crystal & symmetry & case & functional & remark & quadrupole coupling eQVzz/h of ¹⁷O [MHz] & net spin on the atom (in its Voronoi cell) [electrons] \\
\hline
baddeleyite (ZrO2) & - & substitutional copper impurity at the zirconium site (CuZr), charge +1, spin 1, about C1 symmetry, nucleus: O with 1 Cu at 1.80 Å and 2 Zr at 2.10 to 2.23 Å, 2.6 Å from the atom with the most spin & r2SCAN on HSE06 geometries & a lower, rearranged state exists & -7.40 & 0.054 \\
low quartz (SiO2) & - & substitutional rhenium impurity at the silicon site (ReSi), charge -1, spin 2, about C2 symmetry, nucleus: O with 1 Si at 1.57 Å and 1 Re at 1.95 Å, 1.95 Å from the atom with the most spin, mean of 2 alike & r2SCAN on HSE06 geometries & the ground state is unsure & -3.75 & 0.185 \\
monoclinic HfO2 & P21/c & Mg on Hf's site next to a vacancy of O, charge -1, spin 1/2, on the O site with 3 Hf at a mean 2.08 Å, about C1 symmetry, nucleus: O with 2 Hf at 1.98 to 2.07 Å and 1 Mg at 2.03 Å, 3.94 Å from the atom with the most spin & r2SCAN on HSE06 geometries & - & 0.68 & 0.020 \\
ordered Hf0.5Zr0.5O2 & Pc & defect pair of an oxygen vacancy and a substitutional aluminum impurity at the hafnium site (VO–AlHf), polar orthorhombic phase, Hf and Zr in alternate (001) planes, charge +2, spin 1/2, on the O site with 2 Hf and 2 Zr at a mean 2.19 Å, about C1 symmetry, nucleus: O with 2 Hf at 2.05 to 2.25 Å and 1 Zr at 2.10 Å, 2.62 Å from the atom with the most spin & r2SCAN on HSE06 geometries & - & 1.63 & 0.078 \\
rock-salt MgO & - & substitutional boron impurity at the magnesium site (BMg), charge 0, spin 1/2, about C3v symmetry, nucleus: O with 6 Mg at 2.04 to 2.13 Å, 4.18 Å from the atom with the most spin, mean of 6 alike & r2SCAN on HSE06 geometries & - & -0.23 & 0.003 \\
bixbyite In2O3 & Ia-3 & Sn on In's site next to a vacancy of In, charge -1, spin 1/2, on the In site with 6 O at a mean 2.18 Å and the In site with 6 O at a mean 2.19 Å, about C1 symmetry, nucleus: O with 3 In at 2.20 to 2.28 Å, with the most spin & r2SCAN on HSE06 geometries & this charge is never the stable one & -11.8 & 0.754 \\
zincite (ZnO) & - & defect pair of a zinc vacancy and a substitutional gallium impurity at the zinc site (VZn–GaZn), charge 0, spin 1/2, about C1 symmetry, nucleus: O with 4 Zn at 1.96 to 1.99 Å, 3.01 Å from the atom with the most spin, the higher in isotropic coupling's size of 2 such & r2SCAN on HSE06 geometries & - & -0.60 & 0.041 \\
anatase TiO2 & I41/amd & Cu on Ti's site, charge 0, spin 3/2, about C2v symmetry, nucleus: O with 2 Ti at 1.88 to 1.96 Å and 1 Cu at 1.96 Å, 1.96 Å from the atom with the most spin, mean of 2 alike & r2SCAN on HSE06 geometries & a lower, rearranged state exists & -3.71 & 0.134 \\